First-principles data

Sc(Me-amd)Cp2 adsorbed on Al/Sc-terminated Al3Sc(111) precovered with 3.4 C2H5 per nm², 2.03 nm² cell, Me-amd: N,N'-dimethylacetamidinate / optB88-vdW//rev-vdW-DF2 (remark: the same calculation in rev-vdW-DF2 missed its lab check on clean surfaces; it binds differently on the clean surface) / coverage-induced change in adsorption energy from the clean surface (positive if weaker) 0.24 eV
TiBr4 on Al-precovered (17.1 nm⁻²), Al-terminated Al3Ti(110), surface cell area 1.4 nm² / rev-vdW-DF2 (remark: this method missed its lab check on clean surfaces; the program warned about an electronic state; it binds differently on the clean surface) / coverage-induced change in adsorption energy from the clean surface (positive if weaker) 1.62 eV
SiH3CH3 adsorbed on Si-terminated IrSi(011) (axes b < a < c) precovered with 7.6 Si per nm², surface cell area 1.57 nm² / RPBE//rev-vdW-DF2 (remark: the same calculation in rev-vdW-DF2 missed its lab check on clean surfaces; it may split as it lands) / coverage-induced change in adsorption energy from the clean surface (positive if weaker) 0.06 eV
CH3O adsorbed on (211)-oriented iridium after prior adsorption of 1.6 C₅H₅ groups per nm², surface cell area 1.82 nm² / r2SCAN+rVV10//rev-vdW-DF2 (remark: the same calculation in rev-vdW-DF2 missed its lab check on clean surfaces; the clean surface's cell may differ in width) / coverage-induced change in adsorption energy from the clean surface (positive if weaker) 0.14 eV
COOH adsorbed on Ru(0001) precovered with 3.1 Me-amd per nm², 1.59 nm² cell, Me-amd: N,N'-dimethylacetamidinate / optB88-vdW//rev-vdW-DF2 (remark: the same calculation in rev-vdW-DF2 missed its lab check on clean surfaces; the clean surface's cell may differ in width) / coverage-induced change in adsorption energy from the clean surface (positive if weaker) 0.16 eV
CH2CH2OH adsorbed on Mo(110) precovered with 2.9 (CH3)3CN per nm², 1.75 nm² cell / rev-vdW-DF2 (remark: this method missed its lab check on clean surfaces; the clean surface was searched harder than the layer; the clean surface's cell may differ in width) / coverage-induced change in adsorption energy from the clean surface (positive if weaker) 0.60 eV
SiH2I adsorbed on Ni/Si-terminated NiSi(111) precovered with 0.6 iPr-dad per nm², 1.54 nm² cell, iPr-dad: 1,4-diisopropyl-1,4-diazabutadiene / RPBE//rev-vdW-DF2 (remark: the same calculation in rev-vdW-DF2 missed its lab check on clean surfaces; the clean surface's cell may differ in width) / coverage-induced change in adsorption energy from the clean surface (positive if weaker) 0.01 eV
Rh(C2H4)2(acac) adsorbed on Rh(211) precovered with 7.9 NH per nm², 1.78 nm² cell, acac: acetylacetonate / r2SCAN+rVV10//rev-vdW-DF2 (remark: the same calculation in rev-vdW-DF2 missed its lab check on clean surfaces; the slab's lower magnetic state isn't used; it binds differently on the clean surface) / coverage-induced change in adsorption energy from the clean surface (positive if weaker) 1.81 eV
Si2Cl6 on Si-terminated tetragonal MoSi2(112) with 2.4 (CH3)3CN nm⁻² preadsorbed, surface cell area 1.65 nm² / RPBE//rev-vdW-DF2 (remark: the same calculation in rev-vdW-DF2 missed its lab check on clean surfaces; the clean surface's cell may differ in width) / coverage-induced change in adsorption energy from the clean surface (positive if weaker) 0.00 eV
SiH4/Si-terminated NbSi2(10-12) with an Br precoverage of 6.5 nm⁻², surface cell area 1.53 nm² / RPBE//rev-vdW-DF2 (remark: the same calculation in rev-vdW-DF2 missed its lab check on clean surfaces; the surface itself rearranges; an adsorbed state may be short-lived; it binds differently on the clean surface) / coverage-induced change in adsorption energy from the clean surface (positive if weaker) 0.35 eV
SiHCl3 adsorbed on Si-terminated MnP-type RhSi(011) (axes b < a < c) precovered with 3.8 CH2CHCH2 per nm², 1.58 nm² cell / optB88-vdW//rev-vdW-DF2 (remark: the same calculation in rev-vdW-DF2 missed its lab check on clean surfaces; the layer has a lower arrangement that the search missed; it binds differently on the clean surface) / coverage-induced change in adsorption energy from the clean surface (positive if weaker) -0.10 eV
SiH4/Si-terminated Mo3Si(110) with an F precoverage of 17.7 nm⁻², surface cell area 1.35 nm² / RPBE//rev-vdW-DF2 (remark: the same calculation in rev-vdW-DF2 missed its lab check on clean surfaces; the surface itself rearranges; it may split as it lands; it binds differently on the clean surface) / coverage-induced change in adsorption energy from the clean surface (positive if weaker) 0.91 eV
AlH(CH3) on Al/Rh-terminated RhAl(110) in the presence of preadsorbed chlorine (5.9 × 10¹⁴ atoms/cm²), surface cell area 1.01 nm² / r2SCAN+rVV10//rev-vdW-DF2 (remark: the same calculation in rev-vdW-DF2 missed its lab check on clean surfaces; a bond is so stretched that an adsorbate may be little more than its pieces) / coverage-induced change in adsorption energy from the clean surface (positive if weaker) 0.00 eV
Al(CH3)3 adsorbed on Al-terminated θ-CuAl2(001) precovered with 1.1 iPr-amd per nm², 1.83 nm² cell, iPr-amd: N,N'-diisopropylacetamidinate / RPBE//rev-vdW-DF2 (remark: the same calculation in rev-vdW-DF2 missed its lab check on clean surfaces; the clean surface's cell may differ in width) / coverage-induced change in adsorption energy from the clean surface (positive if weaker) 0.49 eV